Crystal  Symmetry  System  Functional  Remark  Result
β-Ga2O3  C2/m, no. 12  S–vacancy complex (S_O–v_Ga), charge 0, spin 1/2, on the Ga site with 4 O at a mean 1.84 Å and the O site with 3 Ga at a mean 1.87 Å, about C1 symmetry, nucleus: S with 1 O at 1.60 Å and 1 Ga at 2.30 Å, part of the defect and with the most spin  DFT-HSE06  a lower, rearranged state exists  net spin within the atom's Voronoi cell 0.558 electrons; spin-up minus spin-down s occupation in the atom's PAW sphere 0.031 electrons; p-orbital spin population in the atom's PAW sphere 0.364 electrons; d-projected spin magnetization within the atom's PAW sphere 0.004 electrons
A-La2O3  -  Si–vacancy complex (Si_La–v_O), charge 0, spin 1/2, on the O site with 4 La at a mean 2.39 Å, about Cs symmetry, nucleus: La with 6 O at 2.38 to 2.76 Å, with the most spin, mean of 2 alike  DD-PBE0 on HSE06 geometries  this charge is never the stable one  net spin within the atom's Voronoi cell 0.185 electrons
4H-SiC  P63mc, no. 186  Cl–N complex (Cl_C–N_C), 4H polytype, charge -1, spin 1/2, on the hexagonal site of C and the hexagonal site of C, about C1 symmetry, nucleus: C with 4 Si at 1.83 to 1.89 Å, 1.83 Å from the atom with the most spin  DFT-HSE06  -  net spin within the atom's Voronoi cell 0.032 electrons; spin-up minus spin-down s occupation in the atom's PAW sphere 0.004 electrons; p-orbital spin population in the atom's PAW sphere 0.005 electrons
m-ZrO2  -  Ca–vacancy complex (Ca_Zr–v_O), charge -1, spin 1/2, on the O site with 3 Zr at a mean 2.09 Å, about C1 symmetry, nucleus: Zr with 6 O at 2.04 to 2.26 Å, with the most spin  PBEsol on HSE06 geometries  -  net spin within the atom's Voronoi cell 0.317 electrons